DFT results

Compound & System & Theory & Calculated widest gap near the Fermi level [eV] & Calculated gap between filled and empty levels [eV] & experiment \\
\hline
wurtzite boron nitride & C replacing N, substituted fraction x = 1/36 & PBE & 4.841 & 0.000 & undoped BN (phase not stated): band gap = 6.4 eV (300 K, indirect) \\